Simulation summary

Q: What does SevenNet-0 (machine-learned potential) give for Ruddlesden-Popper strontium orthostannate [#139] (+1.2% (100) biaxial strain) (remark: without LO-TO splitting)?
A: The highest-frequency Γ mode without LO–TO splitting is 664 1/cm.